First-principles data

| compound | space group | case | method | remark | result |
|---|---|---|---|---|---|
| Pb2HfNbO6 | Pmm2 | - | revTPSS | - | DOS within ~0.2 eV of E$_F$ 0.350 states/eV per atom |
| LiCu$_2$Ni | P4/mmm, No. 123 | - | DFT (PBEsol) | - | DOS within ~0.2 eV of E$_F$ 0.475 states/eV per atom; ⟨v$_F$⟩ 4.940 10⁵ m/s |
| Zn$_3$AsSb | Pm$\bar{3}$m, No. 221 | - | AM05 | doubtful | DOS within ~0.2 eV of E$_F$ 0.903 states/eV per atom |
| TaWCo6 | P-6m2 | - | DFT (PBE) | - | DOS within ~0.2 eV of E$_F$ 1.019 states/eV per atom |
| NaCl-type silver fluoride | - | - | PW91+SOC | doubtful | DOS within ~0.2 eV of E$_F$ 0.191 states/eV per atom |
| TiZrTe$_4$ | - | isolated sheet | DFT-LDA | doubtful | DOS within ~0.2 eV of E$_F$ 0.354 states/eV per atom |
| CdIn2HfO6 | P-6m2 | - | r2SCAN meta-GGA | - | DOS within ~0.2 eV of E$_F$ 0.105 states/eV per atom |
| Al$_6$TaTi | Cmmm, No. 65 | under biaxial strain of +3% in the (001) plane, other dimensions fixed | DFT-LDA | - | DOS within ~0.2 eV of E$_F$ 0.301 states/eV per atom; E(ε) − E(0) 26.95 meV/atom; mean in-plane normal stress in the tension-positive convention 8.974 GPa |
| ZrSSe | P63mc | - | r2SCAN+rVV10 | doubtful | DOS within ~0.2 eV of E$_F$ 0.084 states/eV per atom |
| IrMgAs$_2$ | R3m, No. 160 | at 6 GPa | DFT (PBE) | - | DOS within ~0.2 eV of E$_F$ 0.500 states/eV per atom; ⟨v$_F$⟩ 5.142 10⁵ m/s |
| Al$_4$Co$_3$ | Cm, No. 8 | - | WC | - | DOS within ~0.2 eV of E$_F$ 0.626 states/eV per atom |
| Hf₂WMoN₄ | C2/m | P = 4.5 GPa | revPBE | - | DOS within ~0.2 eV of E$_F$ 0.243 states/eV per atom |
| FeHfGe | P$\bar{6}$2m, No. 189 | -1% biaxial strain parallel to (10$\bar{1}$0) | rev-vdW-DF2 | - | DOS within ~0.2 eV of E$_F$ 0.554 states/eV per atom |
| HgSiNBi | P3m1, No. 156 | - | DFT (PBEsol) | - | DOS within ~0.2 eV of E$_F$ 0.164 states/eV per atom; ⟨v$_F$⟩ 3.140 10⁵ m/s |
| BiFeSrBaO$_6$ | F$\bar{4}$3m, No. 216 | +1.2% biaxial strain parallel to (001) | DFT (PBEsol) | not the ground state; doubtful | DOS within ~0.2 eV of E$_F$ 0.121 states/eV per atom; spin polarization near E$_F$ -76.97 % |
| MoNbS$_4$ | P2/m, No. 10 | at 1 GPa | GFN1-xTB (tight binding) | - | DOS within ~0.2 eV of E$_F$ 0.747 states/eV per atom |